With r2SCAN+rVV10 with HSE06 band edges, we obtain for trigonal SnS2(0001)/hexagonal ZnO(0001)B, coincidence cell 2 a barrier height for holes going from SnS2 to ZnO of -1.10 eV and a barrier height for electrons going from ZnO to SnS2 of -1.34 eV.
Calculations on cubic K2O(111)/rhombohedral Sb2Te3(0001) with r2SCAN+rVV10 with HSE06 band edges yield a barrier height for holes going from K2O to Sb2Te3 of -0.0319 eV and a barrier height for electrons going from Sb2Te3 to K2O of 2.97 eV.
Calculations on orthorhombic BaZnOS(010)/cubic InP(110), coincidence cell 2 with r2SCAN+rVV10 with HSE06 band edges yield a barrier height for holes going from BaZnOS to InP of -1.38 eV and a barrier height for electrons going from InP to BaZnOS of 0.615 eV.
Calculations on monoclinic Zn2V2O7(110)/rhombohedral MgCN2(11-20) with r2SCAN+rVV10 with HSE06 band edges yield a barrier height for holes going from Zn2V2O7 to MgCN2 of -1.99 eV and a barrier height for electrons going from MgCN2 to Zn2V2O7 of -3.57 eV.
With r2SCAN+rVV10 with HSE06 band edges, we obtain for cubic KI(110)/rhombohedral KSmS2(10-14) (remark: 4f levels left out) a barrier height for holes going from KI to KSmS2 of -0.863 eV and a barrier height for electrons going from KSmS2 to KI of 0.756 eV.
Calculations on hexagonal Si3N4(10-10)/rhombohedral Bi2GeTe4(0001) with r2SCAN+rVV10 with HSE06 band edges yield a barrier height for holes going from Si3N4 to Bi2GeTe4 of -1.56 eV and a barrier height for electrons going from Bi2GeTe4 to Si3N4 of 3.89 eV.
Calculations on tetragonal Cu2HgSiTe4(001)/tetragonal BaHCl(001) with r2SCAN+rVV10 with HSE06 band edges yield a barrier height for holes going from Cu2HgSiTe4 to BaHCl of 2.02 eV and a barrier height for electrons going from BaHCl to Cu2HgSiTe4 of -1.72 eV.
Calculations on cubic CaTe(100)/tetragonal AlInP2(001) [zincblende (100)] with r2SCAN+rVV10 with HSE06 band edges yield a barrier height for holes going from CaTe to AlInP2 of 0.0284 eV and a barrier height for electrons going from AlInP2 to CaTe of -0.134 eV.
With r2SCAN+rVV10 with HSE06 band edges, we obtain for tetragonal ZnIn2Se4(100)/cubic ZnSe(110) a barrier height for holes going from ZnIn2Se4 to ZnSe of 0.0181 eV and a barrier height for electrons going from ZnSe to ZnIn2Se4 of -0.507 eV.
With r2SCAN+rVV10 with HSE06 band edges, we obtain for cubic CdS(110)/tetragonal CuAlTe2(110) a barrier height for holes going from CdS to CuAlTe2 of -1.42 eV and a barrier height for electrons going from CuAlTe2 to CdS of -1.42 eV.
Calculations on tetragonal ZrO2(100)/hexagonal MgTe(11-20), coincidence cell 2 with r2SCAN+rVV10 with HSE06 band edges yield a barrier height for holes going from ZrO2 to MgTe of -2.99 eV and a barrier height for electrons going from MgTe to ZrO2 of -0.407 eV.
With r2SCAN+rVV10 with HSE06 band edges, we obtain for cubic CaF2(111)/monoclinic YNbO4(22-1) a barrier height for holes going from CaF2 to YNbO4 of -1.62 eV and a barrier height for electrons going from YNbO4 to CaF2 of 2.68 eV.
With r2SCAN+rVV10 with HSE06 band edges, we obtain for P4/nmm LaCuOS(102) on Pnma Sb2Se3(100) a barrier height for holes going from LaCuOS to Sb2Se3 of 0.752 eV and a barrier height for electrons going from Sb2Se3 to LaCuOS of 2.27 eV.
With r2SCAN+rVV10 with HSE06 band edges, we obtain for I-43d Bi4Si3O12(100) on C2/c BiVO4(010) a barrier height for holes going from Bi4Si3O12 to BiVO4 of -0.190 eV and a barrier height for electrons going from BiVO4 to Bi4Si3O12 of 1.51 eV.
With r2SCAN+rVV10 with HSE06 band edges, we obtain for P4/nmm LaOF(001) on Fd-3m ZnRh2O4(100) a barrier height for holes going from LaOF to ZnRh2O4 of -0.842 eV and a barrier height for electrons going from ZnRh2O4 to LaOF of 2.62 eV.
With r2SCAN+rVV10 with HSE06 band edges, we obtain for rhombohedral KNO3(11-20)/hexagonal MoTe2(0001) a barrier height for holes going from KNO3 to MoTe2 of -2.72 eV and a barrier height for electrons going from MoTe2 to KNO3 of 1.12 eV.